At the r2SCAN level, In₂Be₃O₄ in P4̄2₁m shows an E_f of -2.27 eV atom⁻¹.
At the HSE06 level, Co₂MgO₃ in Cmc2₁ shows an E_f of -1.90 eV atom⁻¹.
According to r2SCAN, TiTa4C4As in P63/mmc has an E_f of -0.73 eV atom⁻¹.
At the r2SCAN level, Bi₃Pd₂YSr in Pmm2 shows an E_f of -0.74 eV atom⁻¹.
According to r2SCAN+rVV10, InCuGe₂P₄ in P3̄m1 has an E_f of 0.12 eV atom⁻¹.
At the r2SCAN level, Mn₂LaGe₂H in I4mm shows an E_f of -0.49 eV atom⁻¹.
At the r2SCAN level, Sn₃Mg₂O₈ in P6₃mc shows an E_f of -2.15 eV atom⁻¹.
According to r2SCAN+U, VAu₅O₄ in P1̄ has an E_f of -0.82 eV atom⁻¹.
According to r2SCAN, Be₁₉SiO₂N₁₀ in P6₃/mmc has an E_f of -1.10 eV atom⁻¹.
At the r2SCAN level, RuLaSiO₅ in P1̄ shows an E_f of -2.67 eV atom⁻¹.
According to r2SCAN+rVV10, Fe2CuAuP2 in Pm has an E_f of -0.17 eV atom⁻¹.
At the r2SCAN level, scandium monosilicide in Pmma shows an E_f of -0.74 eV atom⁻¹.
At the r2SCAN level, Ag₂CoFe in P4mm shows an E_f of 0.06 eV atom⁻¹.
At the r2SCAN+U level, Ag₂VO₈P₂ in P2₁/c shows an E_f of -2.01 eV atom⁻¹.
According to r2SCAN, GaCu₃Mn₄ in P4/mmm has an E_f of -0.09 eV atom⁻¹.
At the r2SCAN level, In₂AuZr₂ in P4̄m2 shows an E_f of -0.47 eV atom⁻¹.